Simulation summary

hexagonal TaSi2 (space group P6222), S interstitial, a further low-energy defect structure, host Si shifted out of lattice positions, 4 Si and 3 Ta around the S atom, which lies 0.83 Å from the closest ideal Si site / RPBE on rescaled r²SCAN geometries (remark: not checked against measurements) / energy relative to r2SCAN's most stable site (S next to 3 Si and 4 Ta, host Si displaced off the lattice sites), without zero-point energy: 0.08 eV
hexagonal WC (space group P-6m2), Ar interstitial, alternative low-energy site, Ar kicks out a host C atom and occupies its site, coordinated by 6 W and 8 C, 0.17 Å from the nearest ideal C position, with host C displaced off-lattice / r²SCAN+rVV10 on rescaled r²SCAN geometries (remark: not checked against measurements; the small cell strains the interstitial, raising its energy) / relative energy E_rel with respect to the site most favoured by r2SCAN (Ar with 6 W and 9 C neighbours, host C pushed off its lattice site, no zero-point correction): 0.17 eV
tetragonal IrO2 (space group P42/mnm), C interstitial, metastable kick-out configuration, C on an O site with that O pushed out, coordinated by 1 O, O relaxed off-lattice, 0.46 Å from nearest ideal O site / RPBE on rescaled r²SCAN geometries (remark: not checked against measurements) / energy relative to r2SCAN's most stable site (C next to 1 O, host O displaced off the lattice sites), without zero-point energy: 0.27 eV
tetragonal RuO2 (space group P42/mnm), F interstitial, another low-energy site, F coordinated by 1 Ru and 6 O, 1.47 Å from the closest ideal O lattice site / r2SCAN (remark: not checked against measurements; run without spin, though r2SCAN would give the crystal moments) / relative energy E_rel with respect to the site most favoured by r2SCAN (F with 3 Ru and 4 O neighbours, host O pushed off its lattice site, no zero-point correction): 0.15 eV
cubic IrAl (space group Pm-3m), Br interstitial, another low-energy site, Br with 2 Al and 4 Ir neighbors, 1.57 Å from the nearest ideal Al lattice position / r²SCAN+rVV10 on rescaled r²SCAN geometries (remark: not checked against measurements; the real crystal is probably full of vacancies, unlike this ideal one; the small cell strains the interstitial, raising its energy) / ZPE-uncorrected site energy measured from the r2SCAN-preferred bromine site (coordination of 2 Al and 4 Ir): 0.01 eV
TiSi (space group Pnma), interstitial P, another low site, P next to 4 Ti and 2 Si, 1.85 Å from the nearest ideal Ti site / r²SCAN+rVV10 on rescaled r²SCAN geometries (remark: not checked against measurements) / ZPE-uncorrected site energy measured from the r2SCAN-preferred phosphorus site (coordination of 4 Ti and 4 Si): 0.15 eV
hexagonal Co (space group P63/mmc), He interstitial, ferromagnetic, another low-energy site, He coordinated by 4 Co, 1.39 Å from the nearest ideal Co lattice site / PBEsol on rescaled RPBE geometries (remark: not checked against measurements) / energy relative to RPBE's most stable site (He next to 3 Co), without zero-point energy: 0.15 eV
orthorhombic MoN (space group Pnma), Br interstitial, alternative low-energy site, Br kicks out a host N atom and occupies its site, coordinated by 6 Mo and 9 N, 0.12 Å from the nearest ideal N position, with host N displaced off-lattice / r2SCAN (remark: not checked against measurements; the small cell strains the interstitial, raising its energy) / relative energy E_rel with respect to the site most favoured by r2SCAN (Br with 6 Mo and 8 N neighbours, host N pushed off its lattice site, no zero-point correction): 0.17 eV
cubic W (space group Pm-3n), He interstitial, alternative low-energy site, He coordinated by 4 W, 1.79 Å from the nearest ideal W position / r²SCAN+rVV10 on rescaled r²SCAN geometries (remark: not checked against measurements) / energy relative to the most stable r2SCAN site (He with 4 W neighbors) excluding zero-point energy: 0.08 eV
hexagonal TiB2 (space group P6/mmm), C interstitial, another low-energy site, C with 2 B and 3 Ti neighbors, 1.61 Å from the nearest ideal B lattice position / RPBE on rescaled r²SCAN geometries (remark: not checked against measurements) / energy relative to r2SCAN's most stable site (C next to 2 B, host B displaced off the lattice sites), without zero-point energy: 0.09 eV
orthorhombic RhSi (space group Pnma), P interstitial, alternative low-energy site, P kicks out a host Si atom and occupies its site, coordinated by 6 Rh and 1 Si, 0.21 Å from the nearest ideal Si position, with host Si displaced off-lattice / r2SCAN (remark: not checked against measurements; the lowest interstitial has a host atom off its site, which may take a high barrier to reach) / relative energy E_rel with respect to the site most favoured by r2SCAN (P with 6 Rh and 2 Si neighbours, host Si pushed off its lattice site, no zero-point correction): 0.14 eV